With LDA, we obtain for Al2Mg3N4 (C2/c, no. 15) (-1.2% uniaxial deformation along [100]) a mean electron mass of 0.28 m_e. With GGA-PBE, we obtain for antifluorite diberyllium carbide a mean electron mass of 0.30 m_e. With GGA-PBE, we obtain for NaLi2F3 (I4/mmm) (+2% uniaxial strain along [001], other dimensions held) a mean electron mass of 0.71 m_e. With rev-vdW-DF2, we obtain for LiBS2 (P3m1) (-1% uniaxial strain along [0001]) (remark: doubtful: the k-points may have missed a band edge, or a crossing of bands) a mean electron mass of 0.42 m_e. Calculations on defect chalcopyrite zinc selenogallate (sheared by +1.5% between the [110] and [001] axes) with GGA-PBEsol yield a mean electron mass of 0.13 m_e. Calculations on Ti2ZrPb3O9 (Cmmm, no. 65) with GGA-PBEsol (remark: doubtful) yield a mean electron mass of 0.69 m_e. With LDA, we obtain for zirconium chloride (P2/c, no. 13) (6 GPa) a mean electron mass of 0.96 m_e. With GGA-PBEsol, we obtain for ordered Ga0.875Al0.125P (P-4m2, no. 115) (+1.2% (001) biaxial strain) a mean electron mass of 0.32 m_e. With r²SCAN, we obtain for Ca3AsI3 perovskite a mean electron mass of 0.38 m_e. With vdW-DF, we obtain for h-boron nitride ((0001) in-plane biaxial strain of +3%, no out-of-plane cell relaxation) a mean electron mass of 0.53 m_e. With GGA-PBEsol, we obtain for Hf2YKO6 (Amm2, no. 38) (15 GPa) (remark: doubtful) a mean electron mass of 0.75 m_e. Calculations on zirconium orthogermanate (P-4m2, no. 115) with MS2 yield a mean electron mass of 0.26 m_e. Calculations on AlGaIn2O6 (R3, no. 146) with SCAN yield a mean electron mass of 0.24 m_e. With GGA-PBE, we obtain for MnAgAsS3 (Cc, no. 9) (in the unit cell of AgHgAsS3) (remark: doubtful) a mean electron mass of 1.90 m_e. With GGA-PBE, we obtain for Si2GeO6 (C2) (-1.5% biaxial strain in the (001) plane) a mean electron mass of 0.54 m_e. Calculations on ordered In0.5Ga0.5N (Cm, no. 8) (-3% uniaxial deformation along [001]) with GGA-PBEsol yield a mean electron mass of 0.08 m_e.